First-principles data

crystal	space group	case	theory	remark	result
La3IrPd2Sn3	P-62m	(10-10)-oriented surface, 6.5 Å film	r2SCAN+SOC	doubtful: it includes the strain energy of another functional's geometry	surface energy per unit area 1.11 J/m2
dihafnium silicide	I4/mcm	(100)-oriented surface, 6.5 Å film	DFT (r2SCAN)	-	density of states N(E) averaged over approximately E_F ± 0.2 eV 0.723 states/eV per atom
MoNi5	P-62m	(10-10)-oriented surface, 7.5 Å film	hybrid DFT (HSE06)	-	calculated energy gap 0.00 eV
OsTe2	Pnnm	(100) surface, 21.1 Å film	DFT (r2SCAN)	-	WF 4.57 eV
Zr5Si3N	P-31m	neutral Zr vacancy (17-fold site), 54-atom cell	DFT (r2SCAN)	-	density of states N(E) averaged over approximately E_F ± 0.4 eV 0.420 states/eV per atom
fcc copper	-	substitutional chromium impurity (CrCu), 1 in 27	DFT-PBEsol	-	density of states N(E) averaged over approximately E_F ± 0.4 eV 0.325 states/eV per atom; net μ_spin per cell 3.837 μB; maximum local spin moment 3.089 μB
Cd2Hg3S2Te3	R3m	-	Stillinger-Weber (force field)	-	K_0 48 GPa
Sc4Zr	I4/m	(110)-oriented surface, 10.1 Å film	r2SCAN+SOC	-	density of states N(E) averaged over approximately E_F ± 0.2 eV 1.450 states/eV per atom
In3Ga3S8	Imm2	neutral gallium vacancy (VGa) (6-fold site), 28-atom cell	DFT (r2SCAN)	-	mean outward relaxation of the nearest neighbours around the defect 0.067 angstrom; displacement d_max of the most displaced host atom 0.227 angstrom
K3RbCd2Cl4Br4	Amm2	-	hybrid DFT (HSE06)	-	atomic volume 32.9 Å3/atom
CsRbPdH4	I-4m2	-	SCAN	-	directionally averaged hole effective mass (harmonic mean) 6.783 mₑ
Sc2ZnGa	Fm-3m	(110)-oriented surface, 11.7 Å film	WC	-	density of states N(E) averaged over approximately E_F ± 0.2 eV 0.992 states/eV per atom